AlNi [Pm3̄m], tensile loading in the [100] direction, uniaxial stress state
functional: r²SCAN
remark: past the first instability in r2SCAN
elastic strain energy per atom under a tensile strain of 55%: 680.8 meV atom⁻¹
elastic strain energy per atom under a tensile strain of 57.5%: 743.8 meV atom⁻¹
elastic strain energy per atom under a tensile strain of 60%: 807.4 meV atom⁻¹
elastic strain energy per atom under a tensile strain of 62.5%: 871.0 meV atom⁻¹
elastic strain energy per atom under a tensile strain of 65%: 934.2 meV atom⁻¹
elastic strain energy per atom under a tensile strain of 67.5%: 996.4 meV atom⁻¹

TiSi₂ [Fddd], C54, lattice parameters b < a < c, pure shear stress on (001) in the [100] direction
functional: r²SCAN
deformation energy (21% strain in shear): 154.1 meV atom⁻¹
deformation energy (24.5% strain in shear): 203.4 meV atom⁻¹
deformation energy (26.2% strain in shear): 227.8 meV atom⁻¹
deformation energy (28% strain in shear): 250.5 meV atom⁻¹